Calculated properties

crystal; theory; remark; D(0 K) [eV]
gas-phase dissociation Nb(tBu)F4⁻ → Nb(tBu)F3⁻ + F; ωB97M-V//ωB97X-D3(BJ); "not checked against measurements; a ground state's spin is unsure"; 6.03
the gas-phase dissociation V(NtBu)F3⁺ → VF3⁺ + NtBu; ωB97M-V//ωB97X-D3(BJ); "not checked against measurements; the double hybrid and the other functionals disagree; spin-contaminated; the ion is at best metastable"; 3.61